Simulation summary

Formula & Space group & Method & Result & experiment \\
\hline
cubic CsPdInF6 & F-43m & r²SCAN & density ρ 4.92 g/cm^3; energy relative to competing phases 72 meV/atom; cohesive energy 3.76 eV per atom & - \\
Ba2CoGeO6 & C2 & r2SCAN+U & net spin moment 0.00 μ_B/atom & - \\
hexagonal La2Rh7Ge3 & P-6m2 & r²SCAN & ΔE_f -0.71 eV per atom & - \\
tetragonal CsAuICl2 & I4/mmm & r2SCAN+rVV10 & cell volume per atom 34.1 Å³ per atom & - \\
tetragonal Ti2NbRu & P4/nmm & PBEsol & ΔE_f -0.35 eV per atom & - \\
CaIrO3-type NaNiF3 & - & r2SCAN+rVV10 & maximum magnetic moment on an individual atom 1.70 μ_B; magnetization 0.00 T; E(lowest non-FM order) − E(FM) -12 meV per magnetic atom & NaNiF3 (perovskite, Pnma): ordered moment 2.2 μB (for Ni, neutron diffraction); NaNiF3 (phase not stated): saturation moment per atom 0.0118 μB (in a saturating field, 77 K, weak ferromagnetic moment of canted antiferromagnet) \\
TlU2O6 & Cmme & r²SCAN & net spin moment 0.11 μ_B/atom & - \\
rhombohedral Cs2RbAg3Sb2 & R-3m & HSE06 & calculated minimum direct band gap 2.04 eV & - \\